With r2SCAN on HSE06 geometries, we obtain for a titanium atom occupying a zirconium lattice site complexed with a lanthanum atom occupying a zirconium lattice site in monoclinic ZrO2 (charge -2, spin 1/2, about C1 symmetry, nucleus: Zr with 7 O at 2.05 to 2.32 Å, 3.55 Å from the atom with the most spin) (remark: not checked against measurements) a quadrupolar coupling constant of ⁹¹Zr of -30.2 MHz.
With r2SCAN on HSE06 geometries, we obtain for an yttrium atom occupying a hafnium lattice site complexed with a carbon atom occupying an oxygen lattice site in HfZrO4 (Pc) (polar orthorhombic phase, Hf and Zr in alternate (001) planes, charge 0, spin 1/2, on the O site with 2 Hf and 2 Zr at a mean 2.19 Å, about C1 symmetry, nucleus: Zr with 7 O at 1.99 to 2.28 Å, 4.54 Å from the atom with the most spin) (remark: this charge is never the stable one; the sign means little, as η is near 1) a quadrupolar coupling constant of ⁹¹Zr of -29.6 MHz.